Computed values

[DFT (r2SCAN)] Hf3SiC (space group Cmcm), (110) surface, 9.7 Å film: electron work function = 3.61 eV
[DFT (r2SCAN)] (010)-oriented monoclinic PdHfSi surface (space group P2₁/m), 5.8 Å film: electron work function = 4.40 eV
[DFT (r2SCAN)] (110)-oriented tetragonal PtCoIr₂ surface (space group P4mm), 7.6 Å film (remark: doubtful): electron work function = 5.33 eV
[DFT (r2SCAN)] (101̄0)-oriented hexagonal CuMgCa surface (space group P6̄2m), 19.5 Å film: electron work function = 2.79 eV
[v2-sregTM] (110)-oriented orthorhombic ZnCuBa₂ surface (space group Amm2), 9.8 Å film: electron work function = 2.49 eV
[DFT-LDA] (100)-oriented orthorhombic Ge₂Te₂S surface (space group Cmc2₁), 7.7 Å film: electron work function = 5.23 eV
[vdW-DF-C09] (100)-oriented tetragonal GaAu₂MgBa surface (space group I4̄m2), 4.4 Å film: electron work function = 2.14 eV
[vdW-DF-cx] TaHf₂Se₆, neutral Se monovacancy (next to 3 Hf) in a sheet, 27-atom cell (remark: doubtful): electron work function = 5.01 eV
[DFT-LDA] Ti4SnC2P (space group P-6m2), (11-20) surface, 6.3 Å film: electron work function = 3.93 eV
[DFT (PBEsol)] (100)-oriented tetragonal InZnZr₂ surface (space group I4/mmm), 4.3 Å film: electron work function = 3.77 eV
[hybrid DFT (HSE06)] (110)-oriented monoclinic W₄Nb surface (space group C2/m), 12.7 Å film: electron work function = 4.45 eV
[PBEsol+SOC] (100)-oriented tetragonal SnCo₂U₂ surface (space group P4/mbm), 10.8 Å film: electron work function = 3.36 eV
[DFT (r2SCAN)] (100)-oriented tetragonal ScSrP surface (space group P4/nmm), 16.6 Å film: electron work function = 3.15 eV
[DFT (r2SCAN)] (001)-oriented tetragonal Pt₈Nb surface (space group I4/mmm), 7.8 Å film: electron work function = 5.28 eV
[DFT-LDA] (101̄0)-oriented hexagonal Ti₅Zr surface (space group P6̄2m), 17.7 Å film: electron work function = 3.44 eV
[DFT-LDA] Zr2TiNi (space group P4mm), (110) surface, 4.4 Å film: electron work function = 4.07 eV
[SG4] (101̄0)-oriented hexagonal AlV₃Nb₂ surface (space group P6₃/mmc), 12.7 Å film: electron work function = 3.99 eV
[DFT-LDA] Ti2NbZn3 (space group P4/mmm), (110) surface, 6.0 Å film: electron work function = 4.18 eV
[hybrid DFT (HSE06)] (110)-oriented tetragonal CuPdSc₂ surface (space group P4/mmm), 4.6 Å film: electron work function = 3.32 eV
[vdW-DF3-opt1] (110)-oriented tetragonal ordered Hf₀.₄Zr₀.₄Ti₀.₂N surface (space group I4mm), 9.0 Å film: electron work function = 2.66 eV
[v2-sregTM] (001)-oriented monoclinic Zn₄Rh₂Mg₃ surface (space group C2/m), 7.7 Å film: electron work function = 3.26 eV
[DFT (PBEsol)] ZnAg₈Au₂, (001)-oriented film, about 12 Å thick (on the ordered crystal's own axes): electron work function = 4.45 eV
[hybrid DFT (HSE06)] (100)-oriented tetragonal CuAu₃ surface (space group I4/mmm), 7.9 Å film: electron work function = 4.69 eV
[DFT (r2SCAN)] Ba2CaIn2Sb4 (space group C2/m), (010) surface, 7.7 Å film: electron work function = 3.59 eV